| Formula | Space group | Case | Method | Remark | Result |
|---|---|---|---|---|---|
| EtSH adsorbed on diamond(100)-(2×1), with one H on each dimer atom | - | coverage 0.99 per nm², intact | RPBE-D3//r2SCAN+rVV10 | not checked against measurements | adsorption energy (negative if bound) -0.32 eV |
| gaseous WF6(AsH3) | - | - | PBE0-D3(BJ) | - | molecular dipole 0.24 D; HOMO level -7.92 eV; calculated E_LUMO − E_HOMO 3.41 eV; zero-point vibrational correction 96.9 kJ/mol; S°_298 509 J/(mol K); harmonic frequency of the strongest IR band 715 cm^-1 |
| amorphous InGaZnO4 (cooled at 3 K/ps) | - | Ga atom (bonded to 4 O; 2.83 Å from the defect) at an O vacancy (charge +2; the missing O was bonded to 1 In, 2 Ga and 1 Zn; nearest metals In at 2.2 Å, Zn at 2.4 Å, Ga at 2.5 Å, Ga at 2.8 Å and In at 3.1 Å) | r²SCAN | such values missed their lab check; a learned potential made the glass | ⁷¹Ga quadrupole coupling constant (C_Q) -13.2 MHz; electric field gradient asymmetry parameter 0.57 |
| 3C-SiC | F-43m, cubic | Au_Si | r2SCAN with HSE06 band edges | such peaks were too low in GaN | emission peak energy for radiative electron capture in charge state +1 1.19 eV |
| amorphous Al2O3 with 7.2×10¹⁴ OH/cm² | - | reaction [C6H5O]* + MoCl5 → Cl* + [C6H5O]MoCl4 at a full inhibitor layer of phenol (bound by phenol + OH* → C6H5O* + H2O; 3.6 per nm²), 1.11 nm² cell | r2SCAN+rVV10 | not checked against measurements; from a constrained structure, not a true saddle; one patch of a glass that a learned potential made; the constraint may raise the top; the products lie above the transition state; the slab has a lower form | transition-state level, with the zero of energy at the separated reactants 0.17 eV |
| Cl-substitutional C in freestanding ML BiOCl | - | - | r2SCAN+rVV10 + SOC | the same atoms are lower as another defect; such values missed their lab check | (2+/2-) defect level above the top of the valence band 2.35 eV; (2+/2-) defect level below the bottom of the conduction band 0.50 eV; CTL (+2/-2) w.r.t. vacuum -5.39 eV |
| Y on the Al site at the 180° domain boundary on the (21-30) plane in wurtzite AlN | - | an IDB* with a kink every 2½ cells, whose step moves those kinks, at -2% biaxial strain across the polar axis, charge 0, one defect per 81 Å² of wall | PBEsol on r2SCAN+rVV10 geometries | not checked against measurements | energy barrier for the domain wall to step through the defect in the easier direction 0.921 eV; migration barrier for the domain-wall step through the defect, harder direction 0.965 eV; E_a for domain-wall motion past the defect (overall, easy direction) 1.343 eV; E_a for domain-wall motion past the defect (overall, hard direction) 1.374 eV; clean-wall barrier for an equal wall area 1.161 eV |
| thermal atomic layer deposition of TiSi2 from TiI4 and then Si2H6 on the silicon-terminated C54-TiSi2(111) surface | - | doses: 10 Pa for 2 s then 100 Pa for 10 s, with 5 s purges | a mean-field microkinetic model on rev-vdW-DF2 (worse than guessing on published processes) | this model missed its lab check; some by-products' volatility is assumed; saturation is unsure, as dense layers rebuild the surface; rests on which adsorbates are assumed to crowd each other | bottom of the ALD process temperature window, scan of 50–400 °C 300 °C; high-temperature end of the ALD window for a scan from 50 to 400 °C 400 °C |
| Si46N32C26H28 model of a-SiCN:H at 21 at% H | - | reaction Si-H + HF → Si-F + H2 of one molecule with one Si-H bond, at one 1.49 Å bond picked as typical, with the attacked Si bonded to H at 1.49, N at 1.81, C at 1.94 and C at 2.13 Å, and the leaving H to 1 Si | r2SCAN+rVV10 | the glass is a bond-switching model; this glass's gap and easiest reactions may be those of defects | ZPE correction to the energy of the unreacted molecule next to the bond (relative to the free gas and bare glass) 0.00 eV; ZPE correction to the TS energy (relative to the gas-phase molecule and the empty glass) -0.04 eV; zero-point energy correction to the energy of reaction (from the gas-phase molecule and the empty glass, with the by-product released as free gas) -0.14 eV |
| bare Si(100) in the p(2×2) buckled-dimer reconstruction | - | surface Si atom (bonded to 3 Si, and to O of the adsorbate; 0.5 Å below the adsorbate-free surface's top heavy atom) beside intact adsorbed W(CO)6, coverage 0.85 per nm² | r2SCAN on r2SCAN+rVV10 geometries | at best metastable, as a reacted form is lower | atoms-in-molecules (AIM) charge on Si in the ground state 0.41 e; Bader charge on core-ionised Si, counting the hole's positive charge -0.51 e |
| B2 RuAl | - | Y_Al | r²SCAN | not checked against measurements | triply degenerate eigenvalue of the elastic dipole tensor (> 0 for dilatation of the crystal) 16.9 eV |
| Mo(CH2CHCH2)(CO)* → Mo(CO)* + CH2CHCH2* on Mo(110) | - | - | optB88-vdW//rev-vdW-DF2 | the same calculation in rev-vdW-DF2 missed its lab check | E_a from the adsorbed reactant 0.61 eV |
| Cu | Fm-3m, cubic | substitutional-interstitial Mg-B pair (Mg on the Cu site), 108-site supercell, 2.27 Å apart, sharing 4 host neighbours, B beside 5 Cu | r²SCAN | - | V_rel(pair) − ΣV_rel(isolated defects) 0.9 Å³; largest displacement among the host lattice atoms 0.43 angstrom; q_Bader(Mg) 1.54 e; nearest Mg–Cu separation 2.52 angstrom; distance of the magnesium atom from its nominal lattice position 0.14 angstrom; q_Bader(B) -0.36 e |
| gaseous WO(OMe) | - | name: methoxooxotungsten | ωB97M-V//ωB97X-D3(BJ) | a ground state's spin is unsure | change in cation energy upon geometry optimization from the neutral structure -0.77 eV; E(anion, optimized) − E(anion, neutral geometry) -0.06 eV |
| clean β-Si3N4(0001) surface | - | etch step *Si + *NH2 + HF(g) → *Si-F + NH3(g) (HF turning NH2 into NH3; once the site has reacted with 2 HF), 1.50 nm² cell | HSE06-D3(BJ)//r2SCAN+rVV10 | not checked against measurements; the surface is metastable, as it has a lower form | ΔE_ads prior to reaction (< 0 when bound) -0.68 eV |
| gas-phase reaction Ir(Me-amd)(chd) → Ir(Me-amd) + chd | - | Me-amd: N,N'-dimethylacetamidinato, chd: 1,3-cyclohexadiene | ωB97M-V//PBE0-D3(BJ) | not checked against measurements | bond dissociation enthalpy (BDE) at 298 K 399.3 kJ/mol; Gibbs free energy of reaction at 298 K and 1 bar 339 kJ/mol; Gibbs free energy of reaction at 500 K and 1 bar 296 kJ/mol; Gibbs free energy of reaction at 700 K and 1 bar 252 kJ/mol |